DFT results

Crystal; System; Method; Ni-C separation at the saddle point for the dissociating bond [Å]; Magnitude of the TS imaginary frequency with the slab atoms held fixed [cm-1]; q_Bader(ads) at the TS [e]; ZPE(TS) − ZPE(reactant state) [eV]
the reaction Ni(CO)4* → Ni(CO)3* + CO* on Al/Ni-terminated NiAl(110) precovered with 3.2 CH3 per nm²; 0.94 nm² cell; rev-vdW-DF2; 2.41; 22; -1.04; -0.01
Ni(CH2CHCH2)2(a) → Ni(CH2CHCH2)(a) + CH2CHCH2(a) at the Si-terminated NiSi2(111) surface; -; rev-vdW-DF2; 2.82; 72; -1.20; 0.00